Computed values

Task: estimate the PET-MAD-S 1.6 (machine-learned potential) result for In4P2SbAs (Pmm2) (1 + 1 superlattice).
Answer: shear modulus (VRH average) 25.70 GPa, Hill Young's modulus E_H 66.93 GPa, Voigt-Reuss-Hill Poisson ratio ν_VRH 0.302, Vickers hardness predicted by an empirical model 3.881 GPa, v_L (polycrystal) 4.164 km/s and aggregate shear-wave velocity V_S 2.217 km/s

Q: What does DFT (r2SCAN) give for MnNi3Al4 (P4/mmm, #123) (remark: doubtful: it includes the strain energy of another functional's geometry)?
A: The formation enthalpy is -0.59 eV/atom.

Task: estimate the PBE+D3(BJ) result for an ultrathin sheet of Cr2S2Se (2L, θ = 180°, S atop Cr).
Answer: cell parameter a 3.407 angstrom, average distance from each atom to its closest neighbor 2.246 angstrom, thickness excluding van der Waals radii 16.25 angstrom and distance between the centres of the two layers 9.552 angstrom

Task: estimate the PBE+D3(BJ) result for an ultrathin sheet of MoSeTe (parallel-stacked bilayer, Te on top of Se).
Answer: bilayer binding energy 0.361 J/m^2